[r²SCAN] Co3BeSi2 (Cmmm), (010) surface: surface energy γ = 1.81 J/m2
[r²SCAN] Gd16Si7O36(AsO4) (P1) (remark: the magnetic order is undecided): net magnetization = 0.02 μB/atom
[r²SCAN] W7Re2B4C7 (P3m1): density = 14.80 g cm⁻³, energy relative to competing phases = 27 meV per atom, E_coh = 7.68 eV/atom, D(EF) = 0.20 per eV per atom
[r²SCAN] Sr2ThO4 (Pbam), (110) surface: surface energy γ = 1.00 J/m2